DFT results

* Tl2TiBr2Cl4 [C2/m]: HSE06 computed band gap Eg 2.62 eV
* BiNiO3 [P-1]: r2SCAN+U electron m* at 21° relative to the a axis 1.2 m_e, conduction-band effective mass at 9° from the normal to the (001) plane 1.6 m_e, electron effective mass at 22° from the normal to the ac plane 2.8 m_e
* CdGe2O5 [P-1]: r2SCAN Cd 4d orbital occupancy per atom 9.9, occupied Cd 4d band centre relative to the VBM -6.32 eV, Ge 4s orbital occupancy per atom 0.6, occupied Ge 4s band centre relative to the VBM -7.81 eV, Ge 4p orbital occupancy per atom 1.0, occupied Ge 4p band centre relative to the VBM -4.71 eV
* Fe3Rh2Pd [P4/mmm]: r2SCAN first-neighbor distance r(Fe–Rh) 2.58 Å, first-neighbor distance r(Fe–Pd) 2.68 Å
* Ba₂SbO₅ [Pnma]: r2SCAN D(EF) with spin-orbit interaction 0.47 per eV per atom
* Fr₃Ca₂I₂Br₅ [I4/mmm]: r2SCAN+rVV10 I 5p orbital occupancy per atom 5.7, occupied I 5p band centre relative to the VBM -0.37 eV, Br 4p orbital occupancy per atom 5.8, occupied Br 4p band centre relative to the VBM -1.48 eV
* Rb2Hg(CN)4 [Fd-3m]: r2SCAN+rVV10 bulk modulus K 17 GPa
* CmFe₂AsN [Cmcm]: r2SCAN average QTAIM atomic volume of Cm 17.9 Å^3, mean Bader atomic volume of iron 11.6 Å^3, mean Bader atomic volume of arsenic 19.0 Å^3, mean Bader atomic volume of nitrogen 12.4 Å^3